{"compound": "BaHfO2F2", "space_group": "R3m", "system": "at 4.5 GPa", "method": "WC", "calculated energy gap [eV]": 4.67}
{"compound": "In2TeS", "space_group": "Fmmm", "system": "-0.5% biaxial strain in the (001) plane", "method": "r2SCAN meta-GGA", "longest Te–X distance (X = first-shell neighbor) [Å]": 2.811, "lattice strain Δd/d0 of the (001) planes [%]": 0.372}
{"compound": "CoTiF6", "space_group": "P4/mmm", "system": "P4/mmm order with 67% unlike pairs", "method": "DFT-LDA", "net spin moment [μ_B/atom]": 0.38}
{"compound": "SiIn", "space_group": "I-4m2, no. 119", "method": "DFT-LDA", "average volume per atom [A^3/atom]": 20.2}